Calculated properties

Q: What does r2SCAN+D3(BJ) give for Sn2Pt2S6TeSe (Cm, no. 8)?
A: The average distance from Se to its 3 nearest neighbors is 2.556 angstrom and the average distance from Te to its 3 nearest neighbors is 2.701 angstrom.

Q: What does r2SCAN+D3(BJ) give for Al2S2Se (C2/m, no. 12)?
A: The average distance from Se to its 3 nearest neighbors is 2.494 angstrom.

Task: estimate the r2SCAN+D3(BJ) result for Sb2N4Se3S (Cm).
Answer: average distance from Se to its 3 nearest neighbors 2.759 angstrom and average distance from S to its 3 nearest neighbors 2.650 angstrom

Q: What does r²SCAN give for Ba2Cu2STeSe (Cm, no. 8)?
A: The average distance from Se to its 3 nearest neighbors is 2.539 angstrom and the average distance from Te to its 3 nearest neighbors is 2.695 angstrom.

Task: estimate the r²SCAN result for ScSb2Se4Br (C2/m, no. 12).
Answer: average distance from Se to its 3 nearest neighbors 2.704 angstrom

Task: estimate the HSE result for ZnGa2SeS3 (Cm).
Answer: average distance from Se to its 3 nearest neighbors 2.429 angstrom and average distance from S to its 3 nearest neighbors 2.318 angstrom

Q: What does r²SCAN give for AgAlGeSe2S2 (C2)?
A: The average distance from Se to its 3 nearest neighbors is 2.477 angstrom and the average distance from S to its 3 nearest neighbors is 2.358 angstrom.

Q: What does r2SCAN+D3(BJ) give for Hf2PtSeS3Te2 (Cm, no. 8)?
A: The average distance from Se to its 3 nearest neighbors is 2.631 angstrom and the average distance from S to its 3 nearest neighbors is 2.484 angstrom.